crystal & symmetry & case & functional & ΔE$_f$ [eV atom⁻¹] \\
\hline
CsHgAs & P63/mmc & - & HSEsol & -0.4 \\
AlMoO$_3$ & R$\bar{3}$ & - & HSE06 & -2.4 \\
Nb$_2$CCl$_2$ & R$\bar{3}$m & - & r2SCAN+rVV10 & -1.2 \\
Cs3Zr2I9 & P63/mmc & - & r2SCAN+rVV10 & -1.4 \\
aragonite-type AmBO$_3$ & - & - & r2SCAN+rVV10 & -3.1 \\
Pd$_6$TlAl & P4/mmm & - & r²SCAN & -0.4 \\
CoVO4 & P2/c & no spin & r²SCAN & -1.9 \\
NaGdBr$_4$ & P$\bar{1}$ & - & r2SCAN+rVV10 & -2.0 \\
MgNi$_4$Ga$_3$ & Im$\bar{3}$m & - & r²SCAN & -0.3 \\
USiSe & I4/mmm & - & r²SCAN & -1.0 \\
GdPS & Pnma & - & PBE & -1.6 \\
ZrGeTe & I4/mmm & - & r²SCAN & -0.8 \\
NaCu$_4$Se$_4$ & P6$_3$/mmc & - & r²SCAN & -0.4 \\
ZrTi2Cl6 & P-31m & - & r2SCAN+rVV10 & -1.9 \\
AgAu$_2$I$_3$ & P$\bar{4}$2$_1$m & - & r2SCAN+rVV10 & -0.1 \\
Co$_2$MnCrO$_6$(OH)$_2$ & P1 & - & r²SCAN & -1.6 \\
GaGe$_2$Br$_7$ & P$\bar{1}$ & - & r2SCAN+D4 & -0.7 \\
WMo$_2$Br$_{12}$ & P$\bar{3}$1m & - & r2SCAN+rVV10 & -0.7 \\
Mg$_2$Co$_4$GeO$_8$ & I4/mmm & - & r2SCAN+U & -1.9 \\
La$_2$MnO$_4$ & Cmce & - & r²SCAN & -3.1 \\
K2La2Ti3O10 & I4/mmm & - & r2SCAN+rVV10 & -3.4 \\
elpasolite Cs2NaYF6 & Fm-3m & - & r2SCAN+rVV10 & -3.7 \\
Na$_5$Fe$_6$Ge$_2$As$_4$ & Cm & - & r²SCAN & -0.2 \\
TlAu$_2$SeBr & P2$_1$/m & - & r2SCAN+rVV10 & -0.3 \\